DFT results

When Hg2AsF6 (No. 12) is calculated with r2SCAN+rVV10, the elastic constant (C11) is 80.6 GPa, the elastic constant (C12) is 12.1 GPa, the elastic constant (C13) is 1.6 GPa, the elastic constant (C22) is 30.2 GPa, the elastic constant (C23) is 29.9 GPa and the elastic constant (C33) is 48.0 GPa.